Computed values

When an interface-adjacent O interstitial in the Al2O3/GaN(0001) heterostructure (2.2 Å into the GaN from interface 1, the Ga face, (0001), of GaN against Al2O3, bonded to 4 Ga at charge +2, bonded to 3 Ga at charge -2) is calculated with DFT-r2SCAN (remark: one site in one model; not converged with the cell's size; the same calculation in HSE06 missed its lab check), the transition level above valence band of GaN (0/-2) is 1.99 eV.
We ran DFT-HSE06 on V_N near the SiO2/GaN(1-100) interface (depth 1.8 Å in GaN from interface 2, 4 Ga nearest neighbours) (remark: one site in one model; a metastable level; the defect moves or rebonds away from this site; its rebonding leaves an atom further out short of a bond; not converged with the cell's size; a charge may be bound only by the small cell; this method missed its lab check) and found that its transition level above valence band of GaN (+3/+2) is 1.81 eV, its transition level below conduction band of GaN (+3/+2) is 1.40 eV, its transition level above valence band of amorphous SiO2 (+3/+2) is 3.08 eV and its transition level below conduction band of amorphous SiO2 (+3/+2) is 4.39 eV.